Calculations on the vapor-phase conversion of CuCl into CuH(CH3)Cl via CH4 oxidative addition with PBE0-D3(BJ)//ωB97X-D3(BJ) (remark: the same calculation in ωB97M-V missed its lab check on transition metals' reaction enthalpies; a species has a lower, rearranged form) yield an enthalpy of reaction at 298 K of 241.0 kJ/mol.
With DD-PBE0 on HSE06 geometries, we obtain for substitutional nitrogen next to substitutional aluminum (N_{Si}–Al_{Si}) in Si (charge -1, spin 1/2, about Cs symmetry, nucleus: Si with 4 Si at 2.33 to 2.35 Å, 2.33 Å from the atom with the most spin) a spin-up minus spin-down electron count in the atom's Voronoi cell of 0.026 electrons.
Calculations on cleavage of the TeCl–Cl bond in gas-phase TeCl2 with B2GP-PLYP-D3(BJ)//ωB97X-D3(BJ) (remark: not checked against measurements) yield a bond dissociation energy D_0 of 2.46 eV.
Calculations on the F_O defect in a-In-Ga-Zn-O with a cation ratio of In:Ga:Zn = 2:1:3 (at an O site originally bonded to Ga at 1.84 Å, Zn at 2.00 Å, Ga at 2.15 Å, In at 2.18 Å) with DD-PBE0 (remark: a learned potential made the glass; not checked against measurements; one site in one model) yield an energy of reaction of ½F2 with the oxygen vacancy of charge 0 to give a filled site of charge +1 (Fermi level at the bottom of the conduction band, negative if energetically favourable) of -4.05 eV and an energy of reaction of ½F2 with the oxygen vacancy of charge +2 to give a filled site of charge +1 (Fermi level at the bottom of the conduction band, negative if energetically favourable) of -4.51 eV.
Calculations on the second transition state in the aqueous cleavage of the Si-N bond of Si(OH)3-NHSiH3 (a cluster model of silicon nitride) by HF with HCl (3 further explicit waters, etchant at 1 mol/L, its parts already together, associative path; at this point: Si-N breaks) with ωB97M-V/SMD//B3LYP-D4 yield a Si-N Wiberg bond order (bond to the leaving group) of 0.21, a net atomic charge of the silicon centre from intrinsic atomic orbitals of 1.95 e and an IAO-derived partial atomic charge on the N being displaced of -0.98 e.
Calculations on outward oxygen transport at the TiSi2(111) surface (C54 phase, Si termination) (axes a < b < c, 1.5 O atoms/nm², from its most stable site 2.15 to 4.3 Å deep to that up to 2.15 Å deep) with BEEF-vdW + harmonic transition-state theory on rescaled rev-vdW-DF2 geometries and vibrations (remark: not checked against measurements; the clean surface is partly reconstructed) yield a rate constant at 200 °C expressed as log₁₀(k/s⁻¹) of 8.0, a rate constant at 300 °C expressed as log₁₀(k/s⁻¹) of 8.9 and a rate constant at 400 °C expressed as log₁₀(k/s⁻¹) of 9.5.
With r2SCAN with HSE06 band edges + a polaron self-interaction correction, we obtain for silicon-site carbon (C_{Si}) in quartz (SiO2) (P3_221) (remark: the host's gap may be too narrow) an E(+/0) - E_VBM of 2.02 eV and an E_CBM - E(+/0) of 5.78 eV.
Calculations on the Si adatom on Si-terminated fluorite CoSi2(311) (bulk-terminated, minimum-surface-energy termination) with DFT-PBEsol (remark: the same calculation in r2SCAN missed its lab check on pure metals' adatoms; this ideal face wouldn't be stable in equilibrium) yield a migration energy Em for motion along [0-11] of 0.72 eV and a migration energy perpendicular to [0-11] of 0.85 eV.
Calculations on Cd on Hf's site in monoclinic HfO2 (P21/c) (charge -2, atom: O with 2 Hf at 1.97 to 2.05 Å and 1 Cd at 2.19 Å, 2.2 Å from the defect) with PBEsol ΔSCF on r2SCAN geometries (remark: such values missed their lab check) yield an O 1s BE shift referenced to the same crystallographic site in the pristine host of -0.94 eV and an O 1s XPS chemical shift vs. the mean of all oxygen sites in the defect-free crystal of -1.17 eV.
With RPBE//rev-vdW-DF2, we obtain for the reaction cyclo[C(CHCH3)CCHCHCH]* → cyclo[C(CCH3)CCHCHCH]* + H* on Ni/Si-terminated NiSi(111) an activation energy (Ea) relative to the adsorbed reactant state of 1.03 eV.
With ωB97M-V//PBE0-D3(BJ), we obtain for the gas-phase reaction Ir(C5Me5)(chd) + NH3 → Ir(NH2)(chd) + C5Me5H (chd: 1,3-cyclohexadiene) (remark: not checked against measurements; the saddle lies below the separated products; the barrier from the reactants' complex may be much higher) an enthalpy of activation at 298 K (one step, relative to separated reactants) of 191.8 kJ/mol, a ΔG^‡ at 298 K, 1 bar for one step, referenced to isolated reactants of 240 kJ/mol, a ΔG^‡ at 500 K, 1 bar for one step, referenced to isolated reactants of 273 kJ/mol and a ΔG^‡ at 700 K, 1 bar for one step, referenced to isolated reactants of 306 kJ/mol.
Calculations on gaseous HfCl3(OiPr)⁻ (doublet, anion of: trichloro(isopropoxo)hafnium) with ωB97X-D3(BJ) yield a minimum Hf–Cl distance between central atom and ligand of 2.438 angstrom, a longest centre–ligand distance r_max(Hf–Cl) of 2.454 angstrom, a distance between the hafnium and oxygen atoms of 1.945 angstrom, a minimum Cl-Hf-Cl angle of 93 degrees, a maximum bond angle θ(Cl-Hf-Cl) of 149 degrees and a min ∠Cl-Hf-O of 94 degrees.
Calculations on O at the Σ19 (331)[1-10] symmetric tilt grain boundary in fcc Cu (solute coverage 0.9 atoms/nm²) with RPBE (remark: the same calculation in r2SCAN missed its lab check) yield a segregation energy at the most stable site, relative to the most stable site in bulk Cu (negative = bound) of -0.89 eV.
With PBE0-D3(BJ)/SMD//B3LYP-D4, we obtain for the aqueous cleavage of the Ge-Ge bond of Ge(GeH3)(OH)2-GeH3 (a cluster model of germanium) by HCl (3 further explicit waters, etchant at 1 mol/L, its parts already together, direct path with no adduct) (remark: this method missed its lab check; ωB97M-V's barriers for Ge and SiGe are far above those from measured etch rates) a Gibbs energy of activation at 25 °C taken as the largest increase from the reactants or any preceding minimum on or off the reaction path of 122.7 kJ/mol and a log10 k (Eyring, per bond, k in s⁻¹, 25 °C, 1 M preassociated etchant) of -8.7.
With B2GP-PLYP-D3(BJ)//ωB97X-D3(BJ), we obtain for the gas-phase dissociative electron attachment e⁻ + GeCl3(NEt2) → GeCl2(NEt2) + Cl⁻ (remark: not checked against measurements) a thermochemical onset at 0 K of 0.23 eV.
With ωB97M-V//ωB97X-D3(BJ), we obtain for gaseous HMe-amd (name: N,N'-dimethylacetamidine) a contribution of nitrogen 2p atomic orbitals to the molecular orbital that loses an electron on vertical ionization of 81 %, a contribution of hydrogen 1s atomic orbitals to the molecular orbital that loses an electron on vertical ionization of 10 %, a contribution of carbon 2p atomic orbitals to the molecular orbital that loses an electron on vertical ionization of 7 % and a r.m.s. radius of the orbital that loses an electron on vertical ionisation of 1.7 angstrom.
With rev-vdW-DF2, we obtain for the surface reaction Nb(CH3)3Cl2* + Si* → Nb(CH3)3Cl* + SiCl* on the Si-terminated NbSi2(10-12) surface (remark: this method puts whole depositions too far uphill) a reaction energy with each species adsorbed separately of -0.51 eV.
With r2SCAN+rVV10, we obtain for Pca2₁ HfO2 with 3.12% Ca on cation sites, compensated by vacancies on 1.56% of O sites ((001) film, 0% biaxial strain, one Hf31CaO63 SQS, lowest-barrier unconstrained switching path found, 32 f.u.) (remark: not checked against measurements; the path passes a structure below both polar states) a ferroelectric switching barrier of 35.8 meV per formula unit.
Calculations on a 5-layer stack of BN in Ab Ba Ab Ba Ab stacking (stacking sequence read from the bottom up, capital letters denote anions) with r2SCAN+rVV10 (remark: not checked against measurements) yield an Eb per interface of 21.37 meV/Å², an electrostatic potential step Δφ across the slab (vacuum above minus below) of 0.0 mV and a P_2D (out of plane, positive upward) of 0.000 pC/m.
With PBE0-D3(BJ)//ωB97X-D3(BJ), we obtain for the gas-phase ion-pair formation e⁻ + WCl5(OMe2) → WCl4(OMe2)⁺ + Cl⁻ + e⁻ (remark: not checked against measurements) a thermochemical onset at 0 K of 6.64 eV.
Calculations on gaseous TiF4 with PBE0-D3(BJ) yield a permanent dipole moment of 0.01 D, an ε_HOMO of -12.50 eV, a computed ΔE_HOMO-LUMO of 9.49 eV, a zero-point vibrational energy of 25.0 kJ/mol and an absolute entropy at 298 K and standard pressure of 307 J/(mol K).
Calculations on an excess Rh atom dissolved in fluorosilicate glass (SiOF) at 7% F (charge state +1, ground-state site in each structural model, averaged over models) with DFT (r2SCAN) (remark: this method missed its lab check; the glass is a bond-switching model) yield a nearest-neighbor distance of Rh of 2.33 angstrom.
Calculations on a P4mm PbZr0.5Ti0.5O3(001) ferroelectric capacitor with SrO-terminated SrNbO3(001) top and bottom electrodes in short circuit (17 cation planes thick, ending in (Zr,Ti)O2, ordered alloy, cubic perovskite SrNbO3 strained to fit the film, abrupt single-domain model) with HSE06 band edges on the r2SCAN+rVV10 line-up (remark: this method missed its lab check; sensitive to the k-mesh; carriers spilled into the film in r2SCAN+rVV10, so barriers and fields reflect a pinned band edge, not the interface) yield an electron injection barrier at the electrode from which the polarization points away of 0.69 eV, an n-type Schottky barrier with polarisation pointing towards the interface of -0.18 eV, a p-type Schottky barrier with polarisation pointing away from the interface of 2.85 eV and a p-type Schottky barrier with polarisation pointing towards the interface of 3.72 eV.
With rev-vdW-DF2, we obtain for cyclo[C(CH2CH3)(SiI)CHCHCHCH]* → EtCp* + SiI* on Si-terminated NiSi2(111) (remark: this method missed its lab check) an activation energy (Ea) relative to the adsorbed reactant state of 0.68 eV.